[r2SCAN meta-GGA] Pd2La2GeP [P-6m2]: enthalpy of formation = -1.22 eV per atom
[r2SCAN meta-GGA] KBS2O8 [P4/ncc]: B quadrupolar coupling magnitude = 0.148 MHz, highest nuclear quadrupole resonance frequency of boron = 0.074 MHz, Vzz at the S nucleus = -6.98 ×10²¹ V/m², EFG asymmetry (S) = 0.79, S quadrupolar coupling magnitude = 11.7 MHz, highest nuclear quadrupole resonance frequency of sulfur = 6.44 MHz
[r2SCAN+rVV10] C12H15N7O2 [P2_1/m]: atomic volume = 8.6 Å3/atom
[r2SCAN meta-GGA] InPdTi2 [P4/mmm]: average Bader volume of Ti = 12.2 Å3, average Bader volume of Pd = 21.1 Å3, average Bader volume of In = 23.9 Å3
[r2SCAN meta-GGA] L12 PdCu3 [Pm-3m]: elastic constant C11 = 206 GPa, elastic constant C12 = 150 GPa, elastic constant C44 = 78.8 GPa
[r2SCAN meta-GGA] OsRuGd2P2O2 [P-4m2]: mean Bader charge on gadolinium atoms = 2.05 e, mean Bader charge on ruthenium atoms = -0.13 e, mean Bader charge on osmium atoms = -0.30 e, mean Bader charge on phosphorus atoms = -0.47 e, mean Bader charge on oxygen atoms = -1.36 e
[r2SCAN meta-GGA] Sc3MnPd2 [Pmmm]: K0 = 94 GPa
[r2SCAN+rVV10 shifted to the HSE06 gap] C12H22F3OP [Cc]: refractive index nb at 589 nm = 1.59, refractive index at 589 nm in a direction 11° from the a axis = 1.60, index of refraction at 589 nm for light polarized 22° from the c-axis = 1.68